{"compound": "NiPd3Ge4", "space_group": "Pm", "system": "at 5 GPa", "method": "PBE", "density of states within about 0.2 eV of the Fermi level [states/eV per atom]": 0.295}
{"compound": "Sn7C", "space_group": "P-43m", "system": "under biaxial strain of -4.5% in the (001) plane, other dimensions fixed", "method": "PBE", "density of states within about 0.2 eV of the Fermi level [states/eV per atom]": 0.304, "energy relative to the unstrained cell [meV/atom]": 41.65, "mean in-plane stress, positive in tension [GPa]": -5.391}
{"compound": "Cu3Ni", "space_group": "Pmm2", "method": "RPBE", "density of states within about 0.2 eV of the Fermi level [states/eV per atom]": 0.538}
{"compound": "FeMnVTi", "space_group": "P4mm", "system": "at 2.5 GPa", "method": "LAK", "remark": "doubtful: the average over energy may be far from the value at the Fermi level itself, and can even change the other way", "density of states within about 0.2 eV of the Fermi level [states/eV per atom]": 0.200}
{"compound": "FeMgO2", "space_group": "R-3m", "method": "optB86b-vdW", "density of states within about 0.2 eV of the Fermi level [states/eV per atom]": 0.452, "mean Fermi velocity [10⁵ m/s]": 1.913, "spin polarisation near the Fermi level [%]": -100, "largest spin moment on one atom [μB]": 3.549}
{"compound": "Fe2HfBaSi2", "space_group": "P4mm", "system": "under biaxial strain of +1.6% in the (100) plane, other dimensions fixed", "method": "LDA", "density of states within about 0.2 eV of the Fermi level [states/eV per atom]": 0.718, "energy relative to the unstrained cell [meV/atom]": 4.624, "mean in-plane stress, positive in tension [GPa]": 2.418}
{"compound": "Fe4STe3", "space_group": "I4mm", "system": "at 12 GPa", "method": "r²SCAN+rVV10", "density of states within about 0.2 eV of the Fermi level [states/eV per atom]": 0.459, "spin polarisation near the Fermi level [%]": 21.49, "largest spin moment on one atom [μB]": 2.219}
{"compound": "NbAs", "space_group": "P63/mmc", "method": "PBEsol", "density of states within about 0.2 eV of the Fermi level [states/eV per atom]": 0.477, "mean Fermi velocity [10⁵ m/s]": 2.596}
{"compound": "ZnMgGeSb2", "space_group": "P-6m2", "system": "at 1 GPa", "method": "WC", "density of states within about 0.2 eV of the Fermi level [states/eV per atom]": 0.358}
{"compound": "H4FePtO4", "space_group": "P2/m", "system": "keeping the H4FeNiO4 lattice", "method": "LDA", "density of states within about 0.2 eV of the Fermi level [states/eV per atom]": 0.538, "spin polarisation near the Fermi level [%]": -47.24, "largest spin moment on one atom [μB]": 3.601}
{"compound": "W3GeSi5", "space_group": "Cm", "system": "+1.5% shear strain between [001] and [010]", "method": "optB88-vdW", "remark": "doubtful", "density of states within about 0.2 eV of the Fermi level [states/eV per atom]": 0.113}
{"compound": "TlZnScC2", "space_group": "P-4m2", "system": "at 15 GPa", "method": "LAK", "remark": "doubtful", "density of states within about 0.2 eV of the Fermi level [states/eV per atom]": 0.041}
{"compound": "Zr2SeTe3", "space_group": "P3m1", "system": "[11-20], [0001] shear strain component = +1.5%", "method": "PBE+D3(BJ)", "density of states within about 0.2 eV of the Fermi level [states/eV per atom]": 0.305, "energy relative to the unstrained cell [meV/atom]": 0.417, "shear stress [GPa]": 0.322}
{"compound": "beta-AlLi", "system": "biaxially strained by -2% in the (111) plane", "method": "PBEsol", "density of states within about 0.2 eV of the Fermi level [states/eV per atom]": 0.172, "mean Fermi velocity [10⁵ m/s]": 5.558, "energy relative to the unstrained cell [meV/atom]": 5.583, "mean in-plane stress, positive in tension [GPa]": -2.894}
{"compound": "NiAs-type FeS", "space_group": "P63/mmc", "system": "on the lattice of FeSe", "experimental value": "unstrained FeS (NiAs type, P63/mmc): ordered moment 4 μB (for Fe)", "method": "SCAN", "density of states within about 0.2 eV of the Fermi level [states/eV per atom]": 1.146, "mean Fermi velocity [10⁵ m/s]": 2.228, "spin polarisation near the Fermi level [%]": -41.32, "largest spin moment on one atom [μB]": 3.274}
{"compound": "CuSrCaO3", "space_group": "Imm2", "method": "PBE", "density of states within about 0.2 eV of the Fermi level [states/eV per atom]": 0.112}
{"compound": "CoNiCu", "space_group": "P3m1", "system": "-1.5% biaxial strain in the (10-10) plane", "method": "LDA", "density of states within about 0.2 eV of the Fermi level [states/eV per atom]": 1.033, "mean Fermi velocity [10⁵ m/s]": 2.983, "spin polarisation near the Fermi level [%]": -62.52, "largest spin moment on one atom [μB]": 1.409, "energy relative to the unstrained cell [meV/atom]": 6.339, "mean in-plane stress, positive in tension [GPa]": -6.455}
{"compound": "TaSe2", "system": "freestanding sheet", "method": "r2SCAN", "density of states within about 0.2 eV of the Fermi level [states/eV per atom]": 0.558}
{"compound": "NiCoMnGe", "space_group": "F-43m", "method": "r2SCAN", "density of states within about 0.2 eV of the Fermi level [states/eV per atom]": 0.261, "mean Fermi velocity [10⁵ m/s]": 6.327, "spin polarisation near the Fermi level [%]": 27.22, "largest spin moment on one atom [μB]": 3.726}
{"compound": "AuO2", "space_group": "P42/mnm", "method": "rVV10", "density of states within about 0.2 eV of the Fermi level [states/eV per atom]": 0.329}
{"compound": "WNi2Sb", "space_group": "Fm-3m", "method": "r2SCAN", "density of states within about 0.2 eV of the Fermi level [states/eV per atom]": 0.687, "mean Fermi velocity [10⁵ m/s]": 3.356, "spin polarisation near the Fermi level [%]": 28.41, "largest spin moment on one atom [μB]": 1.162}
{"compound": "CuSrSb", "space_group": "P63/mmc", "system": "uniaxial strain ε = -2% along [0001]", "method": "PBE", "density of states within about 0.2 eV of the Fermi level [states/eV per atom]": 0.051, "energy relative to the unstrained cell [meV/atom]": 1.744, "uniaxial stress, positive in tension [GPa]": -1.087}
{"compound": "Ga4AsSb3", "space_group": "Cmmm", "system": "on the lattice of In4AsSb3", "method": "PBEsol", "density of states within about 0.2 eV of the Fermi level [states/eV per atom]": 0.523}
{"compound": "Ta6GeSi", "space_group": "Pm-3", "system": "+2% biaxial strain in the (001) plane", "method": "r²SCAN+rVV10", "density of states within about 0.2 eV of the Fermi level [states/eV per atom]": 0.929}
{"compound": "In2AuSb2", "space_group": "P-1", "system": "biaxially strained by +1.5% in the (001) plane", "method": "PBEsol", "density of states within about 0.2 eV of the Fermi level [states/eV per atom]": 0.394, "energy relative to the unstrained cell [meV/atom]": 4.138, "mean in-plane stress, positive in tension [GPa]": 1.599}
{"compound": "Sn2PdAg5", "space_group": "Pmm2", "method": "PBE", "density of states within about 0.2 eV of the Fermi level [states/eV per atom]": 0.292}
{"compound": "Ga3Ni2", "space_group": "P-3m1", "method": "PBEsol", "density of states within about 0.2 eV of the Fermi level [states/eV per atom]": 0.288}
{"compound": "Nb2BiKO6", "space_group": "Fm-3m", "method": "LAK", "density of states within about 0.2 eV of the Fermi level [states/eV per atom]": 0.377}
{"compound": "Co6ZrHfB", "space_group": "P4mm", "method": "PBE", "density of states within about 0.2 eV of the Fermi level [states/eV per atom]": 0.683, "spin polarisation near the Fermi level [%]": -64.87, "largest spin moment on one atom [μB]": 0.719}
{"compound": "Ag2SeTe", "space_group": "R-3m", "method": "PBE+D3", "density of states within about 0.2 eV of the Fermi level [states/eV per atom]": 0.495, "mean Fermi velocity [10⁵ m/s]": 7.683}
{"compound": "Bi2GaTl", "space_group": "P4/mmm", "method": "optB86b-vdW", "density of states within about 0.2 eV of the Fermi level [states/eV per atom]": 0.448}
{"compound": "AlCa3", "space_group": "Fm-3m", "method": "PBEsol", "density of states within about 0.2 eV of the Fermi level [states/eV per atom]": 0.728, "mean Fermi velocity [10⁵ m/s]": 3.880, "shear modulus (Hill average) [GPa]": 15.94, "Young's modulus (Hill average) [GPa]": 40.22, "elastic constant C11 [GPa]": 37.58, "elastic constant C12 [GPa]": 23.37}